DFT results

| Crystal | Space group | Case | Theory | Remark | Work function φ [eV] | lab value |
|---|---|---|---|---|---|---|
| Pd4Au4Ag | - | (100)-cut slab, about 8 Å thick (on the ordered crystal's own axes) | HSE06 | - | 5.2 | - |
| tetragonal BaNi2Ga2 (100) | No. 139 | 6.2 Å film | r2SCAN | - | 3.2 | - |
| rhombohedral SrIr2CuGa4 (11-20) | No. 166 | 8.5 Å film | r2SCAN | - | 4.1 | - |
| RhAl3 | P63/mmc | (11-20) surface, 6.4 Å film | r²SCAN+D3(BJ) | - | 4.6 | - |
| ordered Sb2S0.5Te2.5 | - | P-on-Te substitution (site 3 of 3) in a sheet, 1 in 10 | r2SCAN | - | 5.1 | - |
| W4Ni3 | Cm | (010) surface, 5.3 Å film | r2SCAN | doubtful: the cells may differ in a second way, such as a distortion that only some of them made, so their differences needn't come from the stated change | 4.3 | - |
| orthorhombic TiNiAs (001) | No. 62 | 10.6 Å film | r2SCAN | - | 3.9 | - |
| monoclinic Cu2SbTe3 (010) | No. 9 | 22.0 Å film | HSE06 | - | 5.3 | - |
| tetragonal ordered ScAs0.5Sb0.5 (110) | No. 123 | 8.4 Å film | rMS-RPBEl | - | 3.9 | - |
| rhombohedral KRhF6 (11-20) | No. 166 | 3.8 Å film | TASK | - | 7.7 | - |
| V4W5 | C2/m | (001) surface, 13.0 Å film | HSE12s | - | 3.4 | - |
| rhombohedral RuRh2Pd (11-20) | No. 166 | 5.4 Å film | HSE06 | - | 4.8 | - |
| tetragonal TaNb2As (100) | No. 82 | 10.3 Å film | r2SCAN | - | 3.8 | - |
| tetragonal V5Cr4Ni (110) | No. 123 | 4.1 Å film | PBEsol | - | 4.7 | - |
| Fe2Pd8Au | - | (001)-cut slab, about 12 Å thick (on the ordered crystal's own axes) | r2SCAN | - | 4.5 | - |
| orthorhombic chromium monoboride (100) | - | 4.3 Å film | LDA | - | 4.6 | CrB (Cmcm): work function 3.03 eV (298 K) |
| cubic PdNiZnIn (110) | No. 216 | 6.5 Å film | GAM | - | 4.4 | - |
| tetragonal Nb5W4Al (101) | No. 123 | 6.4 Å film | r2SCAN | - | 3.9 | - |
| Ta3W2Mo2 | P-1 | (100) surface, 8.1 Å film | r²SCAN+rVV10 | - | 4.1 | - |
| tetragonal Ca5Au4Ge (110) | No. 123 | 10.0 Å film | optB88-vdW | - | 3.2 | - |
| tetragonal ScGeTe (100) | No. 129 | 9.6 Å film | PBEsol | - | 4.4 | - |
| rhombohedral CoPtNi5 (11-20) | No. 160 | 3.8 Å film | PBEsol | - | 4.8 | - |
| orthorhombic Au3Cu (100) | No. 59 | 11.6 Å film | HSE12s | - | 5.0 | - |
| HfTaS2Se2 | - | Ti-on-Hf substitution in a sheet, 1 in 6 | LDA | doubtful | 5.3 | - |